HSE06 + Boltzmann transport with a constant mean free path gives MnP-type nickel monosilicide (at the r2SCAN equilibrium geometry, lattice constants ordered b < a < c) (remark: the same calculation in r2SCAN missed its lab check) an apparent carrier concentration from the magnitude of the mean Hall coefficient at 295 K of 6.70 ×10²² cm⁻³ and a μ$_H$(295 K) per nm of mean free path of 0.743 cm2/V·s.
r²SCAN predicts that Ga on Au's site at the top of the slip by 1/6[11-2] on (111) in Au (Fm-3m) (remark: not checked against measurements) has an E$_{seg}$ at the site nearest the fault plane, negative for binding of -0.048 eV and a Δγ per 1% of sites (dilute random solution estimate) of -3.1 mJ/m².
rev-vdW-DF2 predicts that the band of the bend of OH bonded to Si (mixed with the motion of the slab's own bonds; Si-O stretch of OH bonded to Si; the 3rd highest in wavenumber of 4 such; one mode per cell) at the reacting site before the step O-H* + SiMe2(NMe2)2 → O-SiMe(NMe2)2* + CH4 on a-SiO$_2$ surface at a coverage of 4.1 OH/nm² (computational cell 1.5 nm² in area) (remark: not checked against measurements; one small patch, and a learned potential made the glass; less sure, as it couples to atoms that were held) has an IR band intensity per simulation cell (electric field along the surface normal) of 62 km/mol.
LAK on r²SCAN geometries gives a Zn atom (bonded to 4 O; to 5 O without the defect; 3.58 Å from the defect) at interstitial H (charge +1; as a hydroxyl; nearest metals Ga at 2.5 Å, In at 2.7 Å, In at 2.7 Å, In at 2.8 Å and Zn at 3.1 Å) in InGaZnO$_4$ in a low-density amorphous state at 5.53 g/cm³ (remark: such values missed their lab check; a learned potential made the glass) a ⁶⁷Zn quadrupole coupling constant (C_Q) of -18.8 MHz.